Computed values

MACE-MPA-0 (machine-learned potential) gives a Zr-on-Y substitution (Zr_Y) in Ba2YPdO6 (Fm-3m) (1 in 4) a substitution energy E_sub of -1.60 eV.